{"compound": "Li4Cu2SbAsS8", "space_group": "#8", "method": "DFT (r2SCAN)", "average volume per atom [Å^3/atom]": 19.8}
{"compound": "NaCoGa6", "space_group": "#123", "method": "DFT (r2SCAN)", "average volume per atom [Å^3/atom]": 17.6}
{"compound": "Na2Li2Zn3S5", "space_group": "#160", "method": "DFT (r2SCAN)", "average volume per atom [Å^3/atom]": 18.4}
{"compound": "K2BeH4", "space_group": "Pnma", "method": "DFT (r2SCAN)", "average volume per atom [Å^3/atom]": 14.4}